Computed values

compound; space group; case; method; result
RhTa₆W₅; Immm; -; r2SCAN; "avg. Bader charge (Ta) 0.81 e; avg. Bader charge (W) -0.71 e; avg. Bader charge (Rh) -1.33 e"
AgCuTe₃Y; P2₁/m; -; r2SCAN+rVV10; "nearest-neighbour Cu–Cu distance 2.57 angstrom; Cu–Te nearest-neighbor distance 2.61 angstrom; Ag–Te nearest-neighbor distance 2.83 angstrom; Y–Te nearest-neighbor distance 3.09 angstrom"
Al₈Ga₂Hf; Immm; -; r2SCAN; "electric field gradient Vzz at Hf 7.10 ×10²¹ V/m²; EFG asymmetry parameter η at the Hf site 0.63; Hf quadrupolar coupling constant CQ (absolute value) 579 MHz; maximum hafnium nuclear quadrupole resonance (NQR) frequency 119 MHz; electric field gradient Vzz at Ga -7.82 ×10²¹ V/m²; EFG asymmetry parameter η at the Ga site 0.21"
AgCl₆Mn₂Na; R3; -; HSE06; calculated band gap 4.76 eV
La2MgSnC; P4/mmm; -; r2SCAN; volume 25.1 Å³/atom
F₆LaPd; P1̄; -; r2SCAN; "energy above hull (E_hull) 75 meV/atom; cohesive energy Ec 4.58 eV/atom; ρ 5.50 g/cm³"
AlCu₂Y; R3̄m; -; r2SCAN; "free-carrier plasma energy without interband screening 5.15 eV; minimum Drude plasma frequency over polarization directions 3.75 eV; lowest plasmon energy 13.85 eV; plasmonic quality factor −ε1/ε2 at 633 nm 0.49; solar absorptance αs (opaque) 35 %; visible light transmittance of a 10 nm film 35 %"
CeGeSc; I4/mmm; -; r2SCAN; "5d orbital population per Ce atom (occupied states) 2.2; occupied Ce 5d band center relative to the Fermi level -1.66 eV; 4f orbital population per Ce atom (occupied states) 1.1; occupied Ce 4f band center relative to the Fermi level -0.35 eV; 3d orbital population per Sc atom (occupied states) 1.7; occupied Sc 3d band center relative to the Fermi level -1.56 eV"
CuHfS₄Y; Imma; -; r2SCAN shifted to the HSE06 gap; "calculated excess of the optical onset over the energy gap 0.14 eV; lowest photon energy with direct absorption coefficient α_dir ≥ 10 μm⁻¹ 2.57 eV; α_direct at λ = 589 nm 5.2 per μm; ideal solar cell efficiency η (thickness L = 0.5 μm, direct absorption) 27.7 %"
B₄In₅Ir₉; P6̄2m; 193Ir Mössbauer parameters; r2SCAN; mean IS (vs. metallic Ir) -0.55 mm/s
GaSrZn₂; Amm2; -; r2SCAN; "reflectivity (450 nm) 59 %; reflectivity (550 nm) 54 %; reflectivity (633 nm) 54 %; reflectivity (650 nm) 54 %"
Ag₂Al₅Zn₄; Pbam; -; r2SCAN; "volume-normalized absorption cross section of a small nanosphere in water (400–700 nm) 5.9 μm²/μm³; volume-normalized absorption cross section of a small nanosphere in water (700–1350 nm) 1.2 μm²/μm³"